r2SCAN+rVV10 with HSE06 band edges predicts that an Ag-for-Cd substitution in zinc-blende cadmium selenide (in the growth that favours it most) (remark: further charges may be stable) has a formation energy with Fermi level at valence band top (charge 0) of 0.74 eV and a formation energy with Fermi level at valence band top (charge -1) of 1.44 eV.

r2SCAN+rVV10 with HSE06 band edges gives Sb on Sn's site in Sr2SnS4 (Ama2) (remark: further charges may be stable) an emission width at 300 K (hole capture at charge -1) of 0.56 eV.

r2SCAN+rVV10 predicts that a (110) slab of antifluorite potassium telluride (top layer half a plane of K2Te, then K2Te) has an outer atoms move out from slab middle (Te) of -0.12 Å and an outer atoms move out from slab middle (K) of -0.03 Å.

r²SCAN predicts that a (100) slab of gadolinium cuprate (Cmce) (top layer half a plane of CuO2, then Gd, from the bulk band edges) has an electron affinity of 5.54 eV.